First-principles data

Compound	Space group	Functional	E_mix (ref. BN and BP, both F-43m) [meV/atom]
tetragonal B2PN	P-4m2	GFN1-xTB (tight binding)	475.1